Computed values

- CH2CHCHC* on Si-terminated CoSi2(111): r2SCAN+rVV10//rev-vdW-DF2 (remark: the same calculation in rev-vdW-DF2 missed its lab check) formation energy (against CH4(g) and H2(g)) 5.22 eV
- ZrO2 (P42/nmc), interstitial Cr: HSE06 (remark: a lower state may be missing; this method missed its lab check on levels) emission width at 300 K (hole capture at charge +2) 0.66 eV
- Ir2LaGe2 (P4/nmm), r2SCAN-relaxed structure: PBEsol + Boltzmann transport with a constant mean free path (remark: the same calculation in r2SCAN missed its lab check; a component's sign depends on the scattering that is assumed; so anisotropic that a polycrystal's value can lie far from the mean) ordinary weak-field Hall coefficient at 295 K (negative if electron-like) (field along a) 4.51 ×10⁻¹⁰ m³/C, ordinary weak-field Hall coefficient at 295 K (negative if electron-like) (field along c) 0.579 ×10⁻¹⁰ m³/C, ordinary weak-field Hall coefficient at 295 K (negative if electron-like) (averaged over directions) 3.20 ×10⁻¹⁰ m³/C
- HfO2(-111) (monoclinic, hydroxylated, terminal OH 2.3/nm², bridging OH 2.3/nm²), band of the O-H stretch of weakly hydrogen-bonded OH bonded to Hf (one mode per cell) at the reacting site after the step Mo(CO)6 → Mo(CO)5* + CO, A_cell = 1.3 nm²: r2SCAN+rVV10 (remark: not checked against measurements; the product may have lower forms) infrared intensity (per cell, field normal to the surface) 9.1 km/mol